Computed values

Ti(CH3CH(CH2)O)(CH3CH(CH3)O) adsorbed on Si/Ti-terminated Ti5Si3(0001)
functional: rev-vdW-DF2
remark: the program warned about an electronic state
Bader charge on the adsorbate (net): -0.60 e
ΔWF on adsorption, 1.44 nm² per adsorbate: -1.00 eV
wavenumber of the stiffest harmonic adsorbate mode: 3015 1/cm

clean Ta(110), ordered monolayer of the thiol C12H10S (R-SH → RS* + ½ H2, R = biphenyl-4-yl), coverage 3.72 molecules nm⁻², 2 per surface cell
functional: rev-vdW-DF2
remark: this kind of calculation missed its lab check; such changes were mostly too negative; a packing with broken molecules is lower, so the layer may not last
coating-induced work function change: -1.70 eV

4H-CSi, carbon–scandium complex (C_{i}–Sc_{Si}), quasi-cubic (k) Si site, total magnetic moment 1 μB for q = 0 and 0 μB for q = -1, metastable configuration for q = -1
functional: DFT-r2SCAN
remark: such energies were too low in their lab check
vertical emission energy for radiative electron capture at charge state 0: 0.38 eV
E_abs for electron photoemission to the conduction band from q = -1 (vertical): 1.44 eV
vertical emission energy for radiative capture of a hole by the defect in charge state -1: 1.16 eV
vertical photoionisation energy for hole release from charge state 0: 2.23 eV

CaMgSi2O6 in the amorphous state, reaction Ca-O + H2 → Ca-H + H-O of one molecule with one Ca-O bond, at one 2.31 Å Ca–O bond chosen for a low-energy transition state, attacked Ca bonded to 6 O, leaving O bonded to 1 Si and 2 Ca at 108° and 132° to that bond, in the product
functional: r2SCAN+rVV10
remark: a learned potential made the glass; other bonds change too; the attacked bond doesn't fully break
Bader charge on the attacked Ca atom: 1.63 e
QTAIM charge of the leaving O atom: -1.54 e
q_Bader(attacking H of the molecule): -0.74 e
AIM charge on the hydrogen atom being transferred: 0.66 e

amorphous HfO2 with a surface OH density of 6.7 nm⁻², Hf atom (in C4H12HfN2; bonded to 2 N, and to 4 O of the surface) of the adsorbed product of the step O-H* + O-Hf(NMe2)3* → (O)2Hf(NMe2)2* + HNMe2 (earlier: Hf(NMe2)4 binds at O-H and loses NMe2 as HNMe2), adsorption density 0.84 nm⁻²
functional: r2SCAN ΔSCF on r2SCAN+rVV10 geometries
remark: its lab check passed, but had no case like this; one small patch, and a learned potential made the glass; its calibration, in a metal, may not carry over; the product may have lower forms; less sure for a transition metal in a compound
EB(Hf 4f7/2) (adsorbate-free surface E_vac = 0, calibrated to one experimental line): 20.24 eV

tetragonal SrTiO3(001) with a TiO2 top layer, initially bare, after 5.0 HF per nm² are adsorbed, 1.21 nm² surface cell
functional: r2SCAN+rVV10
remark: a rebuilt layer, which a real surface needn't reach
average Bader charge on added H atoms coordinated to 1 O: 0.62 e
average H–O bond length of added H bonded to 1 O: 0.978 angstrom

Mo_5 on clean GaN(10-10), most stable structure located, not reacted with the substrate
functional: DFT-PBEsol
remark: the same calculation in r2SCAN+rVV10 missed its lab check; the intact adatom is only metastable
binding energy per atom relative to isolated adatoms (positive = bound): 1.66 eV

carbon at an interstitial site near the interface of nitrided SiO2 with the polar basal faces of 4H-SiC, 2.2 Å into the amorphous SiO2 from interface 2, the C face, (000-1), of 4H-SiC against nitrided SiO2, bonded to 1 O + 1 Si at charge +2, bonded to 1 O + 2 Si at charge -2, Fermi level at the VBM of 4H-SiC, against graphite
functional: DFT-HSE06
remark: one site in one model; includes a wider rearrangement of the stack; not checked against measurements
ΔHf (q = +1): 3.75 eV
ΔHf (q = 0): 4.19 eV